amorphous InGaZnO4 of low density (5.53 g/cm³), Ga atom (bonded to 4 O at 1.82 to 1.87 Å) (the higher in coupling of 2 such), defect-free, quenched sample 2 / HSE06 on r²SCAN geometries (remark: such values missed their lab check; a learned potential made the glass) / ⁷¹Ga NMR quadrupolar coupling parameter C_Q: -12.7 MHz